Computed values

With vdW-DF-cx, we obtain for HgPd2Cu3 in P-3m1 a density of states within about 0.4 eV of the Fermi level of 0.355 states/eV per atom.
Calculations on CaCo2SiP in Fmm2 with HSE06 yield a density of states within about 0.4 eV of the Fermi level of 0.241 states/eV per atom.
With r²SCAN+SOC, we obtain for TiPd2 in Fmmm a density of states within about 0.4 eV of the Fermi level of 0.590 states/eV per atom.
Calculations on Pb7Ge4Si in P3m1 with r2SCAN yield a density of states within about 0.4 eV of the Fermi level of 0.328 states/eV per atom.
With HSE12s, we obtain for Ti6Al3CN2 in C2/m a density of states within about 0.4 eV of the Fermi level of 0.360 states/eV per atom.
With optB88-vdW, we obtain for CaSc2In3 in P2/m a density of states within about 0.4 eV of the Fermi level of 0.826 states/eV per atom.
Calculations on SrCaNi2C2 in Fmmm with r2SCAN yield a density of states within about 0.4 eV of the Fermi level of 0.407 states/eV per atom, a highest zone-centre vibration of the computed cell of 794.6 cm⁻¹ and an energy of mixing from CaNiC and SrNiC in the P42/mmc structure of 11.75 meV/atom.
Calculations on Hf6Al3CN2 in C2/m with HSE06 yield a density of states within about 0.4 eV of the Fermi level of 0.243 states/eV per atom and a highest zone-centre vibration of the computed cell of 653.4 cm⁻¹.
With PBEsol, we obtain for In3B4P4As3 in R3m a density of states within about 0.4 eV of the Fermi level of 0.285 states/eV per atom.
Calculations on NbVRh2Pt2Zn2 in C222 with AM05 yield a density of states within about 0.4 eV of the Fermi level of 0.677 states/eV per atom, a spin polarisation near the Fermi level of 22.30 % and a largest spin moment on one atom of 0.491 μB.
With LDA, we obtain for VCrPt4 in Pmmm a density of states within about 0.4 eV of the Fermi level of 0.922 states/eV per atom, a spin polarisation near the Fermi level of 10.11 % and a largest spin moment on one atom of 0.841 μB.
With r2SCAN, we obtain for Sc3Ir2Sn in P4/mmm a density of states within about 0.4 eV of the Fermi level of 0.384 states/eV per atom.
Calculations on K3NaN4Cl2 in Cm with HSE06 yield a density of states within about 0.4 eV of the Fermi level of 0.328 states/eV per atom and an energy of mixing from K2N2Cl and Na2N2Cl in the C2/m structure of 12.93 meV/atom.
Calculations on SrCaRh4Sn4 in Cmmm with PBEsol yield a density of states within about 0.4 eV of the Fermi level of 0.448 states/eV per atom, a shear modulus (Hill average) of 36.55 GPa, a Young's modulus (Hill average) of 96.66 GPa, a highest zone-centre vibration of the computed cell of 233.5 cm⁻¹, an energy of mixing from SrRh2Sn2 and CaRh2Sn2 in the I4/mmm structure of 1.297 meV/atom and a Poisson's ratio (Hill average) of 0.322.
With vdW-DF3-opt2, we obtain for SnGe3 in Cm a density of states within about 0.4 eV of the Fermi level of 0.066 states/eV per atom.
With r2SCAN, we obtain for Hf5ZrAs8 in I-4 a density of states within about 0.4 eV of the Fermi level of 0.169 states/eV per atom, a highest zone-centre vibration of the computed cell of 214.5 cm⁻¹ and an energy of mixing from Hf3As4 and Zr3As4 in the I-43d structure of -0.124 meV/atom.
With optB86b-vdW, we obtain for Y3AsS2 in P-3m1 a density of states within about 0.4 eV of the Fermi level of 0.386 states/eV per atom.
With r²SCAN+rVV10, we obtain for Cd2Pd3Si in R-3m a density of states within about 0.4 eV of the Fermi level of 0.271 states/eV per atom.
Calculations on Au5InF8 in I-4 (at the lattice parameters of Ag5InF8) with BLYP yield a density of states within about 0.4 eV of the Fermi level of 0.412 states/eV per atom.
Calculations on PtAu in P4/nmm (superlattice, 4/4 stacking) with LDA yield a density of states within about 0.4 eV of the Fermi level of 0.819 states/eV per atom.
Calculations on MoN in Pnma with r2SCAN yield a density of states within about 0.4 eV of the Fermi level of 0.377 states/eV per atom.
With PBEsol, we obtain for BaSrIn2Al2 in P4mm a density of states within about 0.4 eV of the Fermi level of 0.356 states/eV per atom and a highest zone-centre vibration of the computed cell of 242.2 cm⁻¹.
With r²SCAN+rVV10, we obtain for CaTaO3 in Imma a density of states within about 0.4 eV of the Fermi level of 0.320 states/eV per atom.
With BEEF-vdW, we obtain for Ga3AlSb2PN in Pm a density of states within about 0.4 eV of the Fermi level of 0.128 states/eV per atom and an energy of mixing from Ga3AlSb3N and Ga3AlP3N in the Pmm2 structure of 15.11 meV/atom.
With PBEsol, we obtain for CaZn2Ga2 in Fmmm a density of states within about 0.4 eV of the Fermi level of 0.344 states/eV per atom and a highest zone-centre vibration of the computed cell of 243.8 cm⁻¹.
Calculations on Cu2HgSnSeSTe2 in P1 with LDA yield a density of states within about 0.4 eV of the Fermi level of 0.156 states/eV per atom.
Calculations on WNi3Pd in Cm with r2SCAN yield a density of states within about 0.4 eV of the Fermi level of 0.890 states/eV per atom, a highest zone-centre vibration of the computed cell of 258.2 cm⁻¹ and an energy of mixing from WPd4 and WNi4 in the I4/m structure of 44.29 meV/atom.
Calculations on BaCa3Ir2Ag2N2 in Fmmm with r²SCAN-L yield a density of states within about 0.4 eV of the Fermi level of 0.383 states/eV per atom and an energy of mixing from Ba2IrAgN and Ca2IrAgN in the P4/mmm structure of 49.64 meV/atom.
With r2SCAN, we obtain for Hf2ZrTi3N6 in C2/m (at 9 GPa) a density of states within about 0.4 eV of the Fermi level of 0.369 states/eV per atom.
With r2SCAN, we obtain for CoNi3V2Si6 in Fmm2 a density of states within about 0.4 eV of the Fermi level of 0.498 states/eV per atom, a highest zone-centre vibration of the computed cell of 407.0 cm⁻¹ and an energy of mixing from Co2VSi3 and Ni2VSi3 in the P-4m2 structure of -22.73 meV/atom.
With r2SCAN, we obtain for WP in P-6m2 a density of states within about 0.4 eV of the Fermi level of 0.374 states/eV per atom, a shear modulus (Hill average) of 155.3 GPa, a Young's modulus (Hill average) of 387.2 GPa, an elastic constant C11 of 400.2 GPa, an elastic constant C12 of 140.6 GPa and an elastic constant C13 of 172.5 GPa.
Calculations on La4Al4SeS in C2/m with TASK yield a density of states within about 0.4 eV of the Fermi level of 0.339 states/eV per atom.